At the DFT-HSE06 level, Pt5Se2S2 [Pc] shows a near-Fermi-level density of states (DOS, window half-width ≈ 0.4 eV) of 0.238 states/eV per atom.